{"formula": "hexagonal zirconium titanium oxide Zr5TiO6", "sg": "#174", "xc": "PBEsol", "volume [Å³/atom]": 12.2}
{"formula": "cubic Mn2CoGa intermetallic", "sg": "#216", "case": "+2.4% biaxial strain parallel to (111), zero out-of-plane strain", "xc": "PBEsol", "remark": "doubtful", "lowest optical phonon at the zone centre (negative if imaginary) [cm⁻¹]": 199.5}
{"formula": "rhombohedral SrAgCu2 intermetallic", "sg": "#166", "xc": "r²SCAN", "lattice constant a [Å]": 4.390, "lattice constant c [Å]": 15.62, "density [g/cm³]": 6.164, "mean distance to the nearest neighbour [Å]": 2.672}
{"formula": "ScAlSi", "sg": "I4/mmm", "xc": "r²SCAN", "density of states within about 0.2 eV of the Fermi level [states/eV per atom]": 0.396, "Drude plasma energy (mean over directions) [eV]": 4.381, "Drude plasma energy (in the basal plane) [eV]": 4.427, "Drude plasma energy (along c) [eV]": 4.287, "resistivity times mean free path, ρλ (mean over directions) [10⁻¹⁶ Ω m²]": 14.76, "resistivity times mean free path, ρλ (in the basal plane) [10⁻¹⁶ Ω m²]": 14.86}
{"formula": "hexagonal palladium monotelluride", "case": "ε_biax = +2.4% in the (10-10) plane", "xc": "r2SCAN+D3(BJ)-ATM", "density of states within about 0.2 eV of the Fermi level [states/eV per atom]": 0.505, "mean Fermi velocity [10⁵ m/s]": 5.684, "Drude plasma energy (mean over directions) [eV]": 5.593, "resistivity times mean free path, ρλ (mean over directions) [10⁻¹⁶ Ω m²]": 11.76, "energy relative to the unstrained cell [meV/atom]": 7.314, "mean in-plane stress, positive in tension [GPa]": 2.239}
{"formula": "tetragonal MnRh2Al3 intermetallic", "sg": "#123", "case": "ε_biax = +2% in the (110) plane", "xc": "HSE06", "calculated band gap [eV]": 0.00}
{"formula": "hexagonal HfTiAsP", "sg": "#187", "xc": "r²SCAN", "density [g/cm³]": 7.884, "mean distance to the nearest neighbour [Å]": 2.541, "lattice constant a [Å]": 3.641, "lattice constant c [Å]": 12.19, "mean distance from the Ti site to its 6 nearest neighbours [Å]": 2.556}
{"formula": "rhombohedral gold indium antimonide AuInSb", "sg": "#166", "xc": "MACE-MPA-0 (machine-learned potential)", "bulk modulus [GPa]": 63}